Computed values

| crystal | system | functional | remark | core-level O 1s binding energy (from the vacuum level of the adsorbate-free surface, calibrated to one measured line) [eV] | core-level O 1s binding-energy shift (relative to the substrate's own line) [eV] |
|---|---|---|---|---|---|
| SiO₂(101) (α-cristobalite, single SiOH: 4.9 nm⁻²) | O atom (in C5H5FeO3; bonded to O and C; one of 2 alike) of the adsorbed product of the step O-Fe(C5H5)* + O3 → O-Fe(C5H5O3)* (earlier: FeCp2 binds at O-H and loses Cp as CpH), adsorption density 0.61 nm⁻² | PBEsol ΔSCF on r2SCAN+rVV10 geometries | its lab check passed, but had no case like this; the product may have lower forms; less sure, as electrons probably drifted into a level that the hole pulls down | 539.24 | 1.30 |